HSE06 run on rhombohedral As1 Cd1 Ga1 S1 in R3m finished: calculated minimum direct band gap = 1.35 eV, mass density = 4.99 g/cm^3, formation energy with respect to competing phases = 13 meV per atom
HSE06 run on monoclinic S2 Te1 Zn3 in Cc finished: calculated minimum direct band gap = 2.50 eV, mass density = 4.74 g/cm^3, formation energy with respect to competing phases = 41 meV per atom
HSE06+D3 run on tetragonal Ag1 Cu1 Ge1 Te4 Zn1 in I-4 finished: calculated minimum direct band gap = 0.53 eV, mass density = 6.18 g/cm^3, formation energy with respect to competing phases = 30 meV per atom
HSE06 run on anti-Ruddlesden-Popper Sr4Sb2O in I4/mmm finished: calculated minimum direct band gap = 1.69 eV
HSE06 run on SrGa2O4 in P21/c finished: calculated minimum direct band gap = 4.92 eV, mass density = 4.77 g/cm^3, formation energy with respect to competing phases = -12 meV per atom
HSE06 run on orthorhombic C1 Cu1 Li1 O3 in Ibca finished: calculated minimum direct band gap = 4.33 eV, mass density = 3.26 g/cm^3, formation energy with respect to competing phases = 50 meV per atom
HSE06 run on rhombohedral Cd1 In4 S1 Sb4 in R3m finished: calculated minimum direct band gap = 0.24 eV
r2SCAN run on triclinic Fe1 La2 O6 in P-1 finished: calculated minimum direct band gap = 1.64 eV
HSE06 run on Ag2HgGeTe2Se2 in C2 finished: calculated minimum direct band gap = 0.58 eV
HSE06 run on cubic Mn1 Se4 Tb2 in Fd-3m (remark: 4f levels left out) finished: calculated minimum direct band gap = 1.94 eV
HSE06 run on monoclinic Cl1 In1 S1 in P2₁/c finished: calculated minimum direct band gap = 3.44 eV, calculated Eg^SOC = 3.43 eV
r²SCAN+U run on rhombohedral Bi2 Cu1 Fe1 O6 in R3 finished: calculated minimum direct band gap = 0.80 eV
HSE06 run on cubic Ba3 O4 Sr1 in Pm-3m finished: calculated minimum direct band gap = 3.46 eV
HSE06 run on monoclinic Ga2 Ge2 O7 in C2/c finished: calculated minimum direct band gap = 4.88 eV, calculated Eg^SOC = 4.87 eV
HSE06 run on rhombohedral H3 O3 Sc1 in R-3 finished: calculated minimum direct band gap = 7.22 eV
HSE06 run on NaCl-type BaPo finished: calculated minimum direct band gap = 2.54 eV
HSE06 run on trigonal C1 Hf2 N4 in P-3m1 finished: calculated minimum direct band gap = 3.87 eV, calculated Eg^SOC = 3.54 eV
r²SCANh run on rhombohedral La1 Pa1 Te4 in R-3m finished: calculated minimum direct band gap = 1.60 eV, calculated Eg^SOC = 1.39 eV, mass density = 6.97 g/cm^3, formation energy with respect to competing phases = 113 meV per atom
HSE06 run on orthorhombic O4 S2 Sc4 Se1 in Amm2 finished: calculated minimum direct band gap = 2.20 eV
HSE06 run on tetragonal Al1 Eu1 La1 O4 in I4mm finished: calculated minimum direct band gap = 1.12 eV
r²SCANh run on trigonal Ge3 Se2 Te1 in P3m1 finished: calculated minimum direct band gap = 1.12 eV, mass density = 5.53 g/cm^3, formation energy with respect to competing phases = 91 meV per atom
HSE06 run on tetragonal Ag1 Al1 Cd2 S4 in I-42m finished: calculated minimum direct band gap = 2.50 eV
HSE06 run on monoclinic As2 Ba1 O8 Zr1 in C2/m finished: calculated minimum direct band gap = 5.74 eV, calculated Eg^SOC = 5.74 eV
HSE06 run on triclinic F3 Na1 Pd1 in P-1 finished: calculated minimum direct band gap = 2.68 eV, mass density = 4.30 g/cm^3, formation energy with respect to competing phases = -6 meV per atom
HSE06 run on rhombohedral As3 S6 Y1 in R-3 finished: calculated minimum direct band gap = 2.60 eV, calculated Eg^SOC = 2.50 eV
HSE06 run on monoclinic Al2 Se1 Te2 in Cc finished: calculated minimum direct band gap = 3.07 eV
r²SCAN+rVV10 run on Hg3SbI3 in Pm finished: calculated minimum direct band gap = 0.67 eV
r²SCANh run on palmierite-type Ba₃Nb₂O₈ in R-3m finished: calculated minimum direct band gap = 6.20 eV, mass density = 5.34 g/cm^3, formation energy with respect to competing phases = 26 meV per atom
HSE06 run on trigonal As2 Ca1 Zn2 in P-3m1 finished: calculated minimum direct band gap = 1.23 eV, calculated Eg^SOC = 1.12 eV, mass density = 5.04 g/cm^3, formation energy with respect to competing phases = -99 meV per atom [experimental value: density = 5.06 g/cm³ (CaAl2Si2 type, X-ray density, X-ray diffraction)]
HSE06 run on nordenskiöldine (CaSn(BO₃)₂) finished: calculated minimum direct band gap = 6.29 eV, mass density = 4.16 g/cm^3, formation energy with respect to competing phases = -13 meV per atom [experimental value: density = 4.2 g/cm³ (nordenskiöldine)]
HSE06 run on orthorhombic B1 Ca1 O4 Sc1 in Pnma finished: calculated minimum direct band gap = 6.19 eV
HSE06 run on hexagonal Al1 Te1 in P6₃/mmc finished: calculated minimum direct band gap = 2.47 eV